Computed values

At the r²SCAN+rVV10 level, rhombohedral ordered In0.5Al0.5Se (R3m) shows a net spin moment of 0.00 μ_B/atom. At the DFT-HSE06 level, Li8GeO6 (C2) shows a net spin moment of 0.00 μ_B/atom. At the r²SCAN+rVV10 level, tetragonal NbOBr3 (P-421m) shows a net spin moment of 0.00 μ_B/atom. According to DFT-r2SCAN, cubic ScRh6Ir (Fm-3m) has a net spin moment of 0.00 μ_B/atom. According to DFT-r2SCAN, K2NbO3(OH) (Cm) has a net spin moment of 0.00 μ_B/atom. According to r²SCAN+rVV10, tetragonal Zr2SiPS2 (P-4m2) has a net spin moment of 0.00 μ_B/atom. At the DFT-r2SCAN level, rhombohedral Th5Si4Te3 (R3m) shows a net spin moment of 0.00 μ_B/atom. According to r²SCAN+rVV10, rhombohedral Sb2Se2S (R-3m) has a net spin moment of 0.00 μ_B/atom. At the r²SCAN+rVV10 level, tetragonal GaNbTe (P4/nmm) shows a net spin moment of 0.00 μ_B/atom. According to DFT-r2SCAN, orthorhombic GaRhO3 (Pna21) has a net spin moment of 0.00 μ_B/atom. At the rev-vdW-DF2 level, tetragonal ZrSiPo (P4/nmm) shows a net spin moment of 0.00 μ_B/atom. At the r²SCAN+rVV10 level, tetragonal NH4AgCl4 (P-4) shows a net spin moment of 0.00 μ_B/atom. According to r²SCAN+rVV10, monoclinic RbScSn2O6 (C2/m) has a net spin moment of 0.00 μ_B/atom. At the r²SCAN+rVV10 level, monoclinic ordered KBr0.5Cl2.5 (P21/c) shows a net spin moment of 0.00 μ_B/atom. At the DFT-r2SCAN level, tetragonal Ca4TiGe3N8 (P-4) shows a net spin moment of 0.00 μ_B/atom. According to DFT-r2SCAN, trigonal ZnGeP2O7 (P3) has a net spin moment of 0.00 μ_B/atom. According to DFT-r2SCAN, AgHg3Te3I (Amm2) has a net spin moment of 0.00 μ_B/atom. According to DFT-HSE06, tetragonal CaBePH (P4/nmm) has a net spin moment of 0.00 μ_B/atom. According to DFT-r2SCAN, cubic ScTcAl2 (Fm-3m) has a net spin moment of 0.00 μ_B/atom. According to DFT-r2SCAN, NbMo5 (P-3m1) has a net spin moment of 0.00 μ_B/atom. According to DFT-HSE06, orthorhombic BaPbAl4O8 (Imm2) has a net spin moment of 0.00 μ_B/atom. At the DFT-r2SCAN level, monoclinic Na3TlPt2Se4 (P21) shows a net spin moment of 0.00 μ_B/atom. According to DFT-r2SCAN, orthorhombic Na5As2H (Amm2) has a net spin moment of 0.00 μ_B/atom. At the DFT-r2SCAN level, tetragonal MgB2O4 (I-4) shows a net spin moment of 0.00 μ_B/atom. According to r²SCAN+rVV10, rhombohedral Zr3O (R-3c) has a net spin moment of 0.00 μ_B/atom. At the DFT-r2SCAN level, tetragonal CaSiP2 (I-42d) shows a net spin moment of 0.00 μ_B/atom. According to r²SCAN+rVV10, cubic K8Li6Be6SiF30 (Pm-3) has a net spin moment of 0.00 μ_B/atom. At the DFT-r2SCAN level, trigonal PbTiTeO6 (P312) shows a net spin moment of 0.00 μ_B/atom. According to DFT-r2SCAN, hexagonal Nb2MoC3 (P63/mmc) has a net spin moment of 0.00 μ_B/atom. According to DFT-r2SCAN, Sr2CaAl3 (R-3m) has a net spin moment of 0.17 μ_B/atom. According to DFT-r2SCAN, LiSrIrH6 (F-43m) has a net spin moment of 0.00 μ_B/atom. At the DFT-PBE level, tetragonal PtCdIn (P4/nmm) shows a net spin moment of 0.00 μ_B/atom.